DFT results

Q: What does r2SCAN+rVV10 give for SnMoO<sub>5</sub> (#2)?
A: The density ρ is 5.77 g/cm³, the formation energy ΔE<sub>cp</sub> relative to the most competing phases is 25 meV per atom and the cohesive energy is 5.40 eV/atom.

Task: estimate the DFT (r2SCAN) result for Ti<sub>3</sub>Nb<sub>2</sub>Mn<sub>6</sub>Sn (#164).
Answer: compression modulus 103 GPa

Q: What does r2SCAN+rVV10 give for GeSbAsSe<sub>5</sub> (#14)?
A: The theoretical minimum direct energy gap is 0.94 eV.

Q: What does DFT (r2SCAN) give for CuMnFeO<sub>4</sub> (#91)?
A: The ΔE<sub>f</sub> is -1.56 eV/atom.

Task: estimate the r2SCAN+rVV10 result for Cu2BeGeSe4 (Pmn21).
Answer: cell volume per atom 20.0 Å3/atom

Q: What does r2SCAN+U+rVV10 give for FeNbO<sub>2</sub>F<sub>4</sub> (#4)?
A: The cell volume per atom is 13.5 Å3/atom.

Task: estimate the DFT (r2SCAN) result for Sc2Ta3Ir5 (P21/m).
Answer: density ρ 16.23 g/cm³, formation energy ΔE<sub>cp</sub> relative to the most competing phases 61 meV per atom, cohesive energy 7.53 eV/atom and DOS at E<sub>F</sub> 0.49 per eV per atom

Q: What does r2SCAN+rVV10 give for Mn<sub>3</sub>ZrS<sub>5</sub> (#12)?
A: The highest magnetic moment on any atom is 4.28 Bohr magnetons, the magnetization is 0.00 T and the magnetic energy difference ΔE = E<sub>other</sub> − E<sub>FM</sub> (lowest-energy other order) is -91 meV per magnetic atom.

Q: What does DFT (r2SCAN) give for AgIn(SeO<sub>4</sub>)<sub>2</sub> (#12)?
A: The net spin moment is 0.00 μ_B/atom.

Q: What does AFQMC on cohesion (with the RPA's size correction) give for Zr3N4 (C2/m)?
A: The atomisation energy per atom calculated with AFQMC is 7.19 eV/atom and the fraction of the cohesive energy due to electron correlation is 40 %.

Task: estimate the r2SCAN+U result for NiMoO3 (P1).
Answer: net spin moment 0.00 μ_B/atom

Q: What does DFT (r2SCAN) give for ScNi2B (Pnma)?
A: The net spin moment is 0.00 μ_B/atom.

Q: What does DFT (r2SCAN) give for Au2ScRuO6 (Imma) (remark: the magnetic order is undecided)?
A: The highest magnetic moment on any atom is 1.04 Bohr magnetons, the magnetization is 0.00 T, the unsigned degree of spin polarisation at E<sub>F</sub> is 0.00 % and the magnetic energy difference ΔE = E<sub>other</sub> − E<sub>FM</sub> (lowest-energy other order) is -2 meV per magnetic atom.

Task: estimate the DD-r2SCANH with spin-orbit coupling result for G-La2Si2O7 (P21/c).
Answer: excess of the smallest direct bandgap over the fundamental bandgap at the DD-r2SCANH level 0.07 eV

Q: What does DFT (r2SCAN) give for ScGa<sub>2</sub>O<sub>2</sub> (#14)?
A: The density ρ is 4.75 g/cm³, the cohesive energy is 5.26 eV/atom and the DOS at E<sub>F</sub> is 0.077 per eV per atom.

Q: What does r2SCAN+U give for LiFeSi<sub>2</sub>O<sub>6</sub> (#5)?
A: The compression modulus is 49 GPa.

Q: What does r2SCAN+rVV10 give for La<sub>2</sub>Sn<sub>2</sub>O<sub>5</sub> (#11)?
A: The density ρ is 6.32 g/cm³, the formation energy ΔE<sub>cp</sub> relative to the most competing phases is 70 meV per atom and the cohesive energy is 6.02 eV/atom.

Task: estimate the DFT (r2SCAN) result for AuInHfO<sub>5</sub> (#15).
Answer: ΔE<sub>f</sub> -2.00 eV/atom

Task: estimate the r2SCANh result for PdWO<sub>4</sub> (#65).
Answer: theoretical E<sub>g</sub> 0.77 eV

Q: What does derived from evGW0 from r2SCAN and from G0W0@r2SCAN give for Hf<sub>2</sub>ON<sub>2</sub> (#166)?
A: The ΔE<sub>g</sub> (evGW₀ − G₀W₀) is 0.13 eV.

Task: estimate the r2SCAN+rVV10 result for AuSiNS (C2/c).
Answer: net spin moment 0.00 μ_B/atom

Q: What does hybrid DFT (HSE06) give for Zr4Sb2O13 (P1)?
A: The theoretical minimum direct energy gap is 3.78 eV and the theoretical E<sub>gap</sub> with SO coupling is 3.78 eV.

Task: estimate the r2SCANh result for Hf3MoN6 (Ia-3).
Answer: net spin moment 0.00 μ_B/atom

Q: What does DFT (r2SCAN) give for CaMg<sub>3</sub>Nb<sub>5</sub> (#99)?
A: The density ρ is 4.88 g/cm³, the formation energy ΔE<sub>cp</sub> relative to the most competing phases is 69 meV per atom, the cohesive energy is 4.35 eV/atom and the DOS at E<sub>F</sub> is 0.94 per eV per atom.